First-principles data

With RPBE//rev-vdW-DF2, we obtain for loss of one H atom from adsorbed SiH2F2 to the surface, forming SiHF2* and H*, on Si-terminated NiSi2(111) (remark: not checked against measurements) a reaction energy E_rxn, non-interacting separate adsorbates of -0.51 eV.
Calculations on Ge on P's site in zinc-blende AlP (space group F-43m) (charge -1, no free-carrier scattering, 1e20 defects/cm³) with PBEsol (partly with r2SCAN force constants) + T-matrix and Boltzmann transport (remark: the same calculation in r2SCAN missed its lab check on dopants that give free carriers; the defect's scattering is probably a little low) yield a lattice thermal conductivity at 300 K with a boundary scattering length of 20 nm of 9.66 W/m-K, a lattice thermal conductivity at 300 K with a boundary scattering length of 100 nm of 19.0 W/m-K and a lattice thermal conductivity at 300 K with a boundary scattering length of 1000 nm of 32.3 W/m-K.
With r2SCAN, we obtain for N at the Si position (N_Si) in zinc-blende SiGe (alloy with ordered site occupancy, spin-only moment 0 μ_B at charge state +1, 1 μ_B at charge state 0) (remark: such values missed their lab check) a photoluminescence linewidth at 0 K for recombination of a conduction-band electron with the defect in charge state +1 of 0.07 eV and an emission FWHM at 0 K for hole capture in charge state 0 of 0.07 eV.
Calculations on gaseous Ni(O2CH)2 (name: bis(formato)nickel) with ωB97M-V//ωB97X-D3(BJ) (remark: a ground state's spin is unsure) yield a ΔE for cation relaxation from the neutral equilibrium structure of -1.00 eV and a change in anion energy upon geometry optimization from the neutral structure of -0.76 eV.
With B2GP-PLYP-D3(BJ)//ωB97X-D3(BJ), we obtain for the gas-phase dissociative ionization e⁻ + BH3(NHMe2) → BH2(NHMe2) + H⁺ + 2 e⁻ (remark: not checked against measurements) an E_th (thermochemical, 0 K) of 17.83 eV.
Calculations on the second transition state in the aqueous cleavage of the Si-As bond of Si(OH)3-AsH2 (a cluster model of arsenic-doped silicon) by F⁻ (3 further explicit waters, etchant at 1 mol/L, associative path; at this point: Si-As breaks) with B3LYP-D4/C-PCM yield a length of the Si–As bond to the leaving group of 3.002 Å and a magnitude of the imaginary vibrational frequency of 113 cm⁻¹.
Calculations on the reaction Si-H + H2 → Si-H + H2 of one molecule with one Si-H bond in non-crystalline SiCN hydrogenated to 39 at.% H (cell formula Si36N22C28H54) (single site chosen for low TS energy, bond length: 1.48 Å, attacked Si coordination: 1 H + 3 C, leaving H coordination: 1 Si) with transition-state theory on r2SCAN+rVV10 (remark: not checked against measurements; the glass is a bond-switching model; other bonds change too; may be several orders of magnitude too high; the highest of 2 saddles; rough, as the saddle's unstable mode wasn't resolved; no tunnelling or back reaction) yield an intrinsic rate constant at 25 °C with the molecule in place at the bond (log10 of the value in s⁻¹) of -15.5 and a log₁₀ k_eff (effective rate per bond in s⁻¹, equilibrium with 1 bar gas, 25 °C) of -24.8.
With r2SCAN, we obtain for an O vacancy with added H near the interface of amorphous HfO2 on amorphous InGaZnO4 (1.1 Å into the amorphous HfO2 from interface 1) (remark: one site in one model; a metastable level in HSE06; the passivant doesn't stay bonded at the defect; includes a wider rearrangement of the stack; its depth differs with its charge; the same calculation in HSE06 missed its lab check) a (+2/+1) charge transition level above the VBM of amorphous InGaZnO4 of 0.87 eV.
With r2SCAN+rVV10, we obtain for a surface O atom (bonded to Si; accepting an H bond from N, accepting an H bond from O; level with the adsorbate-free surface's top heavy atom) beside reacted Zr(NMe2)4 (turned into C8H26N4Zr (with H2 from the slab, on O)) on (101) face of alpha-cristobalite SiO2 carrying 4.9 hydroxyls per square nanometre as single silanols (0.61 nm⁻² coverage) (remark: other products may be lower) a d(O–Si) of 1.57 Å, a H-bond distance as acceptor, measured to the H on the donor O of 1.78 Å and a H-bond distance as acceptor, measured to the H on the donor N of 1.57 Å.
Calculations on a Ga dangling bond (backed by three N) near the interface of SiO2 on the polar faces of GaN (0.7 Å into the GaN from interface 1, the Ga face, (0001), of GaN against SiO2, total charge 0, reaction: Ga• + NH3 → Ga-NH2 + H) with HSE06 (remark: one path at one site in one model; the dangling bond's spin starts on another atom; the released atom ends up bonded, not free; not checked against measurements) yield a ΔE_IS vs. DB⁰ + NH3(g) of -0.65 eV, a relative energy of the transition state (zero: separated neutral dangling bond and NH3 gas molecule) of 0.74 eV and a final-state energy, E_FS, with the bare neutral dangling bond and NH3 in the gas phase as the energy zero of 0.71 eV.
Calculations on monoclinic Pd13Ga5 (space group C2/m) (r2SCAN-relaxed structure, b < c < a) with HSE06 + Boltzmann transport with a constant mean free path (remark: the same calculation in r2SCAN missed its lab check) yield an ordinary Hall coefficient R_0 in the weak-field limit at 295 K, averaged over directions (negative for electron-like carriers) of -2.26 ×10⁻¹⁰ m³/C.
Calculations on the Sc adatom on Al-terminated L12 Al3Sc(110) (ideal cut, lowest-energy termination) with r2SCAN + transition-state theory with r2SCAN vibrations (remark: this method missed its lab check on pure metals' adatoms; its lowest form is Sc on Al's site plus Al adatom; uses lower magnetic states in which it wasn't relaxed) yield a decimal logarithm of the defect diffusivity in cm²/s for surface migration across [001] at 300 °C of -11.3, a decimal logarithm of the thickness-weighted surface mass diffusivity δD in cm³/s at 100 °C, across [001], in the stoichiometric crystal of -33.8, a decimal logarithm of the thickness-weighted surface mass diffusivity δD in cm³/s at 300 °C, across [001], in the stoichiometric crystal of -25.2 and a decimal logarithm of the thickness-weighted surface mass diffusivity δD in cm³/s at 400 °C, across [001], in the stoichiometric crystal of -22.8.
Calculations on gaseous GeF4(NCMe) (name: (acetonitrile)tetrafluorogermanium) with ωB97X-D3(BJ) yield a vibrational zero-point energy of 1.562 eV.
Calculations on Ga-doped anatase TiO2 (3 Ga substituting for Ti and 1 interstitial Ga per 12 formula units) (most stable of the configurations tested, unstressed, P1 space group) with HSE06 on r2SCAN+rVV10 geometries (remark: not checked against measurements) yield a calculated bandgap energy of 3.98 eV.
With r2SCAN, we obtain for the bound vacancy–phosphorus pair in hexagonal Ru (space group P6_3/mmc) (vacancies in thermal equilibrium, P2 partial pressure of 1 bar, neglecting compound formation) (remark: not checked against measurements; beyond the dilute limit, so only a formal value) a log10 of the equilibrium concentration of dissolved P in atoms per host atom at 100 °C of 4.6, a log10 of the equilibrium concentration of dissolved P in atoms per host atom at 400 °C of 1.1 and a log10 of the equilibrium concentration of dissolved P in atoms per host atom at 800 °C of -0.5.
With scalar-relativistic CCSD(T), we obtain for the In + Re system (two neutral atoms in free space) (lowest-energy state found, classical scattering from the repulsive branch, as a function of c.m. collision energy) (remark: not checked against measurements) a MTCS at 100 eV of 5.59 Å².